Density: theory against experiment

monoclinic LiVO3
- calculated, r2SCAN: 3.03 g/cm³
- calculated, PBEsol: 3.03 g/cm³
- calculated, r2SCAN+rVV10: 3.1 g/cm³
- experiment: 3.0005 g/cm³ (monoclinic)

β-OsP4 (P-1)
- calculated, HSE06: 6.75 g/cm³
- calculated, r2SCAN+rVV10: 6.7 g/cm³
- calculated, r2SCAN: 6.66 g/cm³
- experiment: 6.73 g/cm³ (h (triclinic), 298 K, X-ray density)

trigonal Y2O2S
- calculated, r2SCAN: 4.89 g/cm³
- calculated, PBE: 4.842 g/cm³
- calculated, PBEsol: 5.016 g/cm³
- experiment: 4.86 g/cm³

PbZnVO4(OH) (Pnma)
- calculated, r2SCAN: 6.21 g/cm³
- calculated, r2SCAN+U: 6.21 g/cm³
- experiment: 6.2 g/cm³ (descloizite, from specific gravity)

X2-Sc2SiO5
- calculated, HSE06: 3.5 g/cm³
- calculated, r2SCAN: 3.51 g/cm³
- calculated, PBE0: 3.5 g/cm³
- experiment: 3.52 g/cm³ (monoclinic C2/c, single crystal)

Hg3Te2I2 (C2/c)
- calculated, r2SCAN+rVV10: 7.47 g/cm³
- experiment: 7.508 g/cm³ (monoclinic, calculated from X-ray cell)

elpasolite Cs2NaInF6
- calculated, PBE: 4.6 g/cm³
- calculated, r2SCAN: 4.9 g/cm³
- calculated, HSE06: 4.76 g/cm³
- experiment: 4.87 g/cm³ (K2NaCrF6 type, X-ray density)

Na2CdGe2S6 (Cc)
- calculated, r2SCAN+rVV10: 3.15 g/cm³
- calculated, r2SCANh: 3.08 g/cm³
- calculated, r2SCAN: 3.07 g/cm³
- experiment: 3.128 g/cm³ (monoclinic, calculated from X-ray cell)
- experiment: 3.121 g/cm³ (monoclinic, calculated from X-ray cell)

ScNi6Ge6 (P6/mmm)
- calculated, r2SCAN: 8.04 g/cm³
- experiment: 7.72 g/cm³

avogadrite (KBF4) (Pnma)
- calculated, r2SCAN+rVV10: 2.69 g/cm³
- calculated, HSE06: 2.435 g/cm³
- calculated, r2SCAN: 2.6 g/cm³
- experiment: 2.5 g/cm³ (avogadrite)
- experiment: 2.498 g/cm³ (orthorhombic, 293 K)
- experiment: 2.56 g/cm³

B1 PbS
- calculated, PBE: 7.33 g/cm³
- calculated, r2SCAN: 7.45 g/cm³
- calculated, PBEsol: 7.731 g/cm³
- experiment: 7.5 g/cm³ (cubic)
- experiment: 7.6 g/cm³ (cubic, 298 K)
- experiment: 7.57 g/cm³ (galena, X-ray cell)

Eu2O3 (C2/m)
- calculated, r2SCAN: 7.99 g/cm³
- experiment: 7.95 g/cm³ (monoclinic, theoretical density)
- experiment: 7.951 g/cm³ (B-type, monoclinic, theoretical (fully dense))
- experiment: 7.954 g/cm³ (monoclinic)

Bi3Te2S (P-3m1)
- calculated, r2SCAN+rVV10: 7.82 g/cm³
- calculated, r2SCAN: 7.52 g/cm³
- calculated, rev-vdW-DF2: 7.83 g/cm³
- experiment: 8.13 g/cm³ (sulphotsumoite, calculated from cell, X-ray)
- experiment: 8.03 g/cm³ (sulphotsumoite, from X-ray cell)

AgInTe2 chalcopyrite
- calculated, HSE06: 5.8 g/cm³
- calculated, r2SCAN: 5.82 g/cm³
- calculated, PBEsol: 6.011 g/cm³
- experiment: 6.12 g/cm³ (chalcopyrite, X-ray)
- experiment: 6.05 g/cm³ (chalcopyrite, 298 K)
- experiment: 6.08 g/cm³ (chalcopyrite)

SrCdGeS4 (Ama2)
- calculated, r2SCAN+rVV10: 3.92 g/cm³
- calculated, r2SCAN: 3.83 g/cm³
- experiment: 3.908 g/cm³ (orthorhombic, X-ray density)

KIO4 (I41/a)
- calculated, PBE: 3.425 g/cm³
- calculated, r2SCAN: 3.71 g/cm³
- calculated, rev-vdW-DF2: 3.71 g/cm³
- experiment: 3.618 g/cm³ (tetragonal, 288 K)
- experiment: 3.62 g/cm³